Calculated properties

We ran DFT (PBEsol) on Ge1 O5 Sc2 in I4<sub>1</sub>/amd and found that its electron effective mass is 0.61 electron masses.

When Bi1 Cs1 S1 Te1 in R3m is calculated with hybrid DFT (HSE06), the electron effective mass is 0.19 electron masses.

When In1 Na4 Rh3 Se8 in R-3m is calculated with MGGAC, the electron effective mass is 0.41 electron masses.

We ran DFT (r2SCAN) on RbTlIn2I2Cl2 in P2/m (remark: doubtful) and found that its electron effective mass is 0.46 electron masses.

When Cl1 I2 In1 Pb1 in Cmcm is calculated with SOGGA, the electron effective mass is 0.39 electron masses.

We ran DFT (LDA) on Zn2SeTe in Cm and found that its electron effective mass is 0.07 electron masses.

We ran AM05 on Ba2Al3GaSe8 in Pm and found that its electron effective mass is 0.59 electron masses.

When C5 Si2 Sn1 in I-4 is calculated with DFT (r2SCAN), the electron effective mass is 0.55 electron masses.

We ran DFT (r2SCAN) on pyrochlore Sc<sub>2</sub>Si<sub>2</sub>O<sub>7</sub> in Fd-3m and found that its electron effective mass is 1.81 electron masses.

We ran r2SCAN+D3(BJ) on a sheet of InGaSe2 in C2/m (1 layer) and found that its electron effective mass is 0.18 electron masses.

We ran WC on Ag3 As1 O3 in R3c and found that its electron effective mass is 1.22 electron masses.

We ran DFT (LDA) on Bi2OSF2 in Pmc21 (remark: doubtful) and found that its electron effective mass is 0.58 electron masses.